Calculated properties

Within HISS, a Si dangling bond (backed by two N and one O) with B in place of the Si near the interface of Si2N2O on Si(001) (3.4 Å into the amorphous Si2N2O from interface 2) (remark: one site in one model; not checked against measurements) is found to have a passivation reaction energy (negative if exothermic) exchanging atoms with α-rhombohedral B and Si (Fermi level at mid-gap of Si) of -0.19 eV.

Within a mean-field microkinetic model on r2SCAN+rVV10//rev-vdW-DF2 (worse than guessing on published processes), thermal ALD of TiN on N/Ti-terminated TiN(100) from Ti(N(CH3)2)3Cp, then (CH3)2NNH2 (doses: 10 Pa for 2 s then 100 Pa for 10 s, with 5 s purges) (remark: this model missed its lab check; the model lacks some of a nitride's states, so a lack of growth may be false; growth from the precursor alone may be false; the model has no sink for the precursor's carbon, so any that stays limits growth; self-limited growth, with solid C favoured) is found to have a net N growth per cycle at 400 °C of 1.3 atoms/nm² and a net Ti growth per cycle at 400 °C of 1.3 atoms/nm².

Within r2SCAN+rVV10, ferroelectric orthorhombic (Pca2_1) ZrO₂ with 3.12% uncompensated oxygen vacancies (per O site) (sharing the in-plane lattice of the polar phase's (001) film at -2% biaxial strain, in the orientation where its own energy is lowest, Zr₃₂O₆₂ computational cell) (remark: not checked against measurements) is found to have a shortest lattice parameter of the pseudocubic cell of 4.962 Å, a second-longest pseudocubic lattice parameter of 5.163 Å and a pseudocubic long-axis length of 5.282 Å.

A Zn atom (bonded to 4 O at 1.94 to 2.04 Å) in In-Ga-Zn oxide (amorphous, 2:1:3 metal atomic ratio) (pristine structure from quench run 5) was studied in r2SCAN with semicore states (remark: such values missed their lab check; a learned potential made the glass), where its ⁶⁷Zn C_Q equals 20.5 MHz.

Within r2SCAN meta-GGA, a Ga atom (bonded to 4 O; 3.11 Å from the defect) at interstitial H (charge -1; as a hydroxyl; nearest metals Ga at 2.4 Å, Zn at 2.5 Å, Zn at 3.1 Å, Ga at 3.1 Å and Zn at 3.2 Å) in a-GaZnO (Ga:Zn = 2:1) (remark: such values missed their lab check; a learned potential made the glass; it may ionize in a larger cell; metals trap two of the electrons; the sign means little, as η is near 1) is found to have a C_Q(⁷¹Ga) of -20.4 MHz and an asymmetry parameter η of the electric field gradient tensor of 0.90.

An O atom (bonded to 2 Ga and 1 Zn; 2.64 Å from the defect) at an O vacancy with one H 3.7 Å away (charge -1; as H on metal; the missing O was bonded to 1 Ga and 3 Zn; the metals nearest to the vacant site are Ga at 1.3 Å, Ga at 1.7 Å, Zn at 2.3 Å, Zn at 3.3 Å and Zn at 3.4 Å) in In-Ga-Zn oxide (amorphous, 1:3:6 metal atomic ratio) was studied in r2SCAN meta-GGA (remark: such values missed their lab check; a learned potential made the glass; metals trap two of the electrons, and in HSE06 such forms are almost never as stable as charge +1), where its ¹⁷O C_Q equals 5.80 MHz and its asymmetry parameter η of the electric field gradient tensor equals 0.60.

Within ωB97X-D3(BJ), gaseous Ta(N(CH3)2)4(OSiH3) is found to have a dipole moment μ of 2.58 D.

A Si atom (bonded to 1 H at 1.57 Å and 3 Si at 2.33 to 2.34 Å; bonded to the added H; 8.7 Å into the Si0.75Ge0.25 from the other interface) at interstitial H (charge +1; 8.1 Å into the Si0.75Ge0.25 from the interface) in a stack of SiO₂-capped Si₀.₇₅Ge₀.₂₅(001) pseudomorphically strained to silicon was studied in HSE06 ΔSCF (remark: atoms' shifts narrowly missed their lab check; one small model of the interface; the alloy is an ordered stand-in; the frozen core made Si's shifts 12% too large in test molecules), where its Si 2p chemical shift relative to the same atom in the absence of the defect equals 0.93 eV.

Within rev-vdW-DF2//r2SCAN+rVV10, the reaction La(CH3COO)2* + Cl* → La vacancy + LaCl(CH3COO)2(g) at a top La atom (originally bonded to 8 Cl) on (101̄0) facet of LaCl₃ (cell area 1.96 nm²) (remark: not checked against measurements) is found to have a ΔE_des of the etch product of 4.58 eV.

a lone Mo adatom at a square-microfaceted A step on Ag(111) was studied in transition-state theory on RPBE with r2SCAN+rVV10's prefactor (remark: the same calculation in r2SCAN+rVV10 missed its lab check on barriers; the adatom is metastable, as it's lower once it enters or rearranges the surface), where its hopping rate per path for step descent at 25 °C equals 180000 s⁻¹, its hopping rate per path for step descent at 100 °C equals 4.4e+06 s⁻¹, its hopping rate per path for step descent at 250 °C equals 1.7e+08 s⁻¹ and its hopping rate per path for step descent at 400 °C equals 1.2e+09 s⁻¹.

Within HSE06 hybrid DFT, a pair made of fluorine at an interstitial site and selenium at a substitutional site in Si (charge 0, spin 1/2, about Cs symmetry, nucleus: Si with 1 F at 1.62 Å and 3 Si at 2.32 to 2.33 Å, 4.44 Å from the atom with the most spin) (remark: probably depends on the cell's size; sensitive to the k-mesh) is found to have an atomic spin population (Voronoi partitioning) of 0.018 electrons, a net s-electron spin within the atom's projector augmented-wave sphere of 0.002 electrons, a p-projected spin magnetization within the atom's PAW sphere of 0.002 electrons and an atomic d spin population ρd (PAW sphere) of 0.001 electrons.

Within HSE06 hybrid DFT, N on O's site near the interface of Al2O3 on Al0.25Ga0.75N(0001) (4.7 Å into the amorphous Al2O3 from interface 1, the Ga face, (0001), of Al0.25Ga0.75N against Al2O3, at a site bonded to 3 Al) (remark: one site in one model; one charge is only metastable; the glass itself may hold the carrier; includes a wider rearrangement of the stack; this method missed its lab check) is found to have a +3/+2 CTL relative to the Al₀.₂₅Ga₀.₇₅N VBM of -0.52 eV, a trap level (+3/+2) below EC of Al₀.₂₅Ga₀.₇₅N of 4.24 eV, a +3/+2 trap level above the valence band edge of amorphous Al₂O₃ of 0.08 eV and a thermodynamic transition level (+3/+2), energy below the conduction band minimum of amorphous Al₂O₃ of 5.36 eV.

An O atom (bonded to 1 P at 1.63 Å and 1 Si at 1.63 Å with an angle of 126°; bonded to the added P; 4.4 Å into the amorphous SiO2 from the other interface) at a Si dangling bond (backed by three O) with P in place of the Si (charge 0; 5.9 Å into the amorphous SiO2 from the interface) in a stack of nitrided Si(001)/SiO₂ stack was studied in r2SCAN ΔSCF on HSE06 geometries (remark: atoms' shifts narrowly missed their lab check; one small model of the interface), where its O 1s binding energy shift relative to the average inside the defect-free amorphous SiO₂ equals -0.29 eV.

the reaction Mo((CH3)3CN)2(N(CH3)2)2* → Mo((CH3)3CN)(N(CH3)2)2* + (CH3)3CN* on Mo(110) precovered with 11.4 Si per nm² (1.75 nm² cell) was studied in RPBE//rev-vdW-DF2 (remark: the surface itself rearranges; the reactant is unbound in this method, so this means little), where its forward barrier Ea,fwd, referenced to the adsorbed reactant equals 0.93 eV.

Within RPBE//rev-vdW-DF2, the reaction Cu(cyclo[CCH2CH2CHCHCH2CH2CH])* → Cu* + cyclo[CCH2CH2CHCHCH2CH2CH]* on Al/Cu-terminated θ-CuAl2(101) (remark: this method puts whole depositions too far uphill) is found to have a reaction energy at infinite separation of the adsorbed species of -0.30 eV.

Within PBEsol ΔSCF on HSE06 geometries, a C atom (bonded to 4 Si at 1.87 to 1.90 Å; 2.4 Å from the defect's centre; 3.3 Å into the 4H-SiC from the interface at the C face (000-1) of 4H-SiC) at interstitial H (charge 0; spin moment 1 μB; 2.1 Å into the 4H-SiC from the interface at the C face (000-1) of 4H-SiC) in a stack of nitrided SiO2 on the polar faces of 4H-SiC (remark: atoms' shifts narrowly missed their lab check; one small model of the interface) is found to have an initial-state C 1s binding energy shift relative to the same atom in the defect-free structure of -0.24 eV and a ΔEB^final(C 1s), screening term only, vs. the same atom without the defect of 0.03 eV.

Within HSE06 hybrid DFT, a Si atom (bonded to 2 O at 1.66 to 1.75 Å, 1 N at 1.72 Å and 1 Si at 2.58 Å; 1.8 Å from the defect's centre; 1.3 Å into the amorphous Si4O5N2 from the interface) at an N vacancy (charge +1; 0.4 Å into the amorphous Si4O5N2 from the interface) in a stack of Si₄O₅N₂/Si(001) (remark: one small model of the interface; atoms move off their sites) is found to have a ground-state IAO charge of Si of 1.28 e.

Within PBEsol ΔSCF on r2SCAN+rVV10 geometries, a Hf atom (bonded to 4 Cl, and to 2 S and Zn of the surface) of intact adsorbed HfCl4 on bare zinc-blende ZnS(110) (θ = 0.82 nm⁻²) (remark: its lab check passed, but had no case like this; its calibration, in a metal, may not carry over; less sure, as electrons probably drifted into a level that the hole pulls down; less sure for a transition metal in a compound) is found to have a Hf 4f7/2 binding energy (referenced to the vacuum level of the adsorbate-free surface, calibrated to one measured line) of 22.33 eV.

Within rev-vdW-DF2, COOH adsorbed on the Ru(101̄5) surface at an ethylbenzene precoverage of 1.8 nm⁻² (1.69 nm² cell, PhEt: ethylbenzene) is found to have a minimum bond length from adsorbed-species oxygen to surface ruthenium of 2.15 Å, a minimum bond length from adsorbed-species carbon to surface ruthenium of 2.02 Å, a r_max(O–C), adsorbate-internal bonds of 1.36 Å and a d_O–H of the adsorbed species of 0.98 Å.

Within PBEsol ΔSCF on r2SCAN+rVV10 geometries, an N atom (in C6H18N3Si; bonded to 2 C and Si) of reacted SiH(NMe2)3 (split into C6H18N3Si (on Pd) and H (on Pd)) on uncovered (111) face of palladium (θ = 0.95 nm⁻²) (remark: not checked against measurements; other products may be lower) is found to have a chemical shift ΔEb of the N 1s core level, vacuum-referenced by adding the adsorbate-free surface's work function, relative to N bound to 2 C and Si in an isolated HSi(NMe2)3 molecule of -0.15 eV.

Within r2SCAN + T-matrix and Boltzmann transport, interstitial Zn in AlSb in F-43m (neutral, 1e20 defects/cm³) (remark: this method missed its lab check) is found to have a mean phonon scattering rate at 0.5 THz due solely to defect-induced IFC changes of 0.082 ns⁻¹, a mean phonon scattering rate at 1 THz due solely to defect-induced IFC changes of 2.1 ns⁻¹, a mean phonon scattering rate at 1.5 THz due solely to defect-induced IFC changes of 66 ns⁻¹, a mean phonon scattering rate at 2 THz due solely to defect-induced IFC changes of 59 ns⁻¹ and a mean phonon scattering rate at 3 THz due solely to defect-induced IFC changes of 26 ns⁻¹.

Within r2SCAN meta-GGA, an O atom (bonded to 1 In and 2 Ga; 2.40 Å from the defect) at an O vacancy holding one H (charge -1; as H on metal; the missing O was bonded to 1 In, 2 Ga and 1 Zn; nearest metals Ga at 1.8 Å, Ga at 2.2 Å, In at 2.5 Å, Ga at 3.0 Å and Zn at 3.2 Å) in In-Ga-Zn oxide (amorphous, 3:2:1 metal atomic ratio) (remark: not checked against measurements; a learned potential made the glass; it may ionize in a larger cell; metals trap two of the electrons, and in HSE06 such forms are almost never as stable as charge +1; includes a lasting rearrangement of the glass; without the cell's charged background, about 0.2 eV higher per unit of positive charge; with the core hole its sign may differ) is found to have an initial-state O 1s core-level binding energy shift relative to the O average in the defect-free film of 0.40 eV and a change in the atom's initial-state O 1s binding energy on introducing the defect of 0.10 eV.

A C atom (in C9H24N3O3Zr; bonded to 2 H, N and C; one of 2 alike) of the adsorbed product of the step O-Zr(NEtMe)3* + O3 → O-Zr(NEtMe)2(NMeCHMe-OOOH)* (earlier: Zr(NEtMe)4 binds at O-H and loses NEtMe as HNEtMe) on hydroxylated α-cristobalite SiO₂(101) (single silanols, 4.9 OH/nm²) (θ = 0.61 nm⁻²) was studied in PBEsol ΔSCF on r2SCAN+rVV10 geometries (remark: not checked against measurements; the product may have lower forms), where its shift in C 1s binding energy relative to C bonded to 2 H, N and C in gas-phase Zr(NEtMe)4 (TEMAZ) equals -0.07 eV.

The reaction NH2(g) + H* → NH3(g) (abstraction by a radical) at a surface N adatom on 2×2-reconstructed InN(0001) surface with N adatoms and H coverage (surface supercell of 1.30 nm²) was studied in transition-state theory on HSE06-D3(BJ)//r2SCAN+rVV10 (remark: r2SCAN+rVV10 missed its lab check on barriers; the products lie above the transition state; the surface has already gained unpaired spins), where its log k (base 10, s⁻¹) referenced to the adsorbed state, T = 400 °C equals 10.9, its log k (base 10, s⁻¹) referenced to the adsorbed state, T = 550 °C equals 11.4 and its log k (base 10, s⁻¹) referenced to the adsorbed state, T = 700 °C equals 11.7.